Rh₄ScSn₇ (space group Amm2) (far pair) was studied in SCAN, where its density of states within about 0.4 eV of the Fermi level equals 0.396 states/eV per atom.

Si at the Ga position (Si_Ga) (site 2 of 3) in Al₃CuGa₄La₂ (space group C222) (1 in 12) was studied in hybrid DFT (HSE06), where its density of states within about 0.4 eV of the Fermi level equals 0.251 states/eV per atom.

As substituting for Ge in BaRh2Ge2 (space group I4/mmm) (25% As) was studied in HSE12s, where its density of states within about 0.4 eV of the Fermi level equals 0.299 states/eV per atom.

Within DFT (LDA), Pb at the In position (Pb_In) in Ga₂In₂Mg₇ (space group C2/m) (1 in 6) is found to have a density of states within about 0.4 eV of the Fermi level of 0.359 states/eV per atom.

Within optB88-vdW, O at the N position (O_N) (site 4 of 5) in N₅Nb₄Ta (space group Cm) (20% O) is found to have a density of states within about 0.4 eV of the Fermi level of 0.326 states/eV per atom.

F at the O position (F_O) (site 3 of 3) in Hf₃O₈V (space group C2/m) (1 in 32) was studied in DFT-PBEsol, where its density of states within about 0.4 eV of the Fermi level equals 0.297 states/eV per atom, its spin polarisation near the Fermi level equals 99.45 %, its net spin moment of the cell equals 5 μB and its largest spin moment on one atom equals 1.123 μB.

Within DFT (r2SCAN), O substituting for H (1-fold site) in Ca4Rh3H12 (space group Im-3m) (1 in 24) is found to have a density of states within about 0.4 eV of the Fermi level of 0.092 states/eV per atom.

CaCu5-type LaNi5 (space group P6/mmm) was studied in DFT (LDA), where its density of states within about 0.4 eV of the Fermi level equals 1.211 states/eV per atom, its largest spin moment on one atom equals 0.001 μB and its spin polarisation near the Fermi level equals -22.62 %.